compound & symmetry & method & result \\
\hline
WMg₂Na₃O₆ & C2/m & r2SCAN+U & average tungsten spin moment with its induced spin polarisation included 1 μB \\
FeCoSe₂ & P4̄m2 & r2SCAN & average cobalt spin moment with its induced spin polarisation included 2.03 μB; average iron spin moment with its induced spin polarisation included 3.55 μB \\
NbSI & F-43m & r2SCAN & average niobium spin moment with its induced spin polarisation included 0.50 μB \\
SrRuSbO6 & P312 & r2SCAN & average ruthenium spin moment with its induced spin polarisation included 3 μB \\